DFT results

LDA gives Pb4SnS3Se2 (Imm2, no. 44) (-2% equibiaxial strain in (100)) an E_strained − E_unstrained of 7.942 meV atom⁻¹ and a direction-averaged in-plane stress σip (positive for tension) of -2.505 GPa.
rigid-ion Morse (force field) gives Al2ZrO5 (Cmcm, no. 63) (+1% equibiaxial strain in (001)) an E_strained − E_unstrained of 2.367 meV atom⁻¹ and a direction-averaged in-plane stress σip (positive for tension) of 3.344 GPa.
PET-OMat-S (machine-learned potential) gives MgCd2O3 (P-3m1, no. 164) (-1.5% equibiaxial strain in (0001)) an E_strained − E_unstrained of 4.136 meV atom⁻¹ and a direction-averaged in-plane stress σip (positive for tension) of -3.685 GPa.
r²SCAN predicts that SiGe (P-3m1, no. 164) ((0001) biaxial strain, ε∥ = +1.5%, ε⊥ = 0) has an E_strained − E_unstrained of 6.249 meV atom⁻¹ and a direction-averaged in-plane stress σip (positive for tension) of 3.151 GPa.
r²SCAN gives Zn3Al (C2/m, no. 12) (+2% equibiaxial strain in (010)) (remark: doubtful: the k-mesh, or the interpolation on it, may be too coarse) an E_strained − E_unstrained of 4.697 meV atom⁻¹ and a direction-averaged in-plane stress σip (positive for tension) of 1.774 GPa.
LDA gives NaAgF6 (R-3) (+2% uniaxial strain along [1-100]) an E_strained − E_unstrained of 0.310 meV atom⁻¹ and an axial stress under uniaxial loading (tensile positive) of 0.388 GPa.
Stillinger-Weber (force field) predicts that Zn2SSe (P3m1, no. 156) (uniaxial strain ∥ [0001]: +2.25%) has an E_strained − E_unstrained of 3.780 meV atom⁻¹ and an axial stress under uniaxial loading (tensile positive) of 2.413 GPa.
r²SCAN+D3(BJ) gives SeS2 (C2) (+1.5% uniaxial strain along [010]) an E_strained − E_unstrained of 0.067 meV atom⁻¹ and an axial stress under uniaxial loading (tensile positive) of 0.101 GPa.